Simulation summary

According to rVV10, C11H24Cl6In2Te2 (P-1) has an average electron effective mass of 1.23 m_e. According to DFT (r2SCAN), Cd2SnSe3S (Cm) (Cm order with 50% unlike pairs) has an average electron effective mass of 0.14 m_e. According to r2SCAN+rVV10, monoclinic C$_{2}$H$_{8}$CaN$_{2}$O$_{4}$Te$_{2}$ (P2$_{1}$/c) (under 8 GPa) has an average electron effective mass of 1.84 m_e. According to DFT (r2SCAN), orthorhombic Mg$_{4}$SSe$_{2}$Te (C222) has an average electron effective mass of 0.24 m_e.